ordered Hf0.5Ti0.5O2 (space group P-4m2), at the lattice parameters of HfSnO4 / MS2 / hole mass (harmonic mean over directions) 1.530 m_e